DFT results

r²SCAN on HSE06 geometries gives antisite Si on the C sublattice adjacent to Mg at the Si position (Si<sub>C</sub>–Mg<sub>Si</sub>) in 4H-SiC (4H polytype, charge -1, spin 1/2, on the quasi-cubic site of C and the quasi-cubic site of Si, about C3v symmetry, nucleus: Si with 3 Si at 2.17 Å and 1 Mg at 2.40 Å, part of the defect and with the most spin) (remark: the isotropic part lacks core polarization) an A<sub>iso</sub>(²⁹Si) of -295 MHz and a ²⁹Si anisotropic HFCC A<sub>aniso</sub> (A∥ = A<sub>iso</sub> + 2A_aniso) of -60.9 MHz.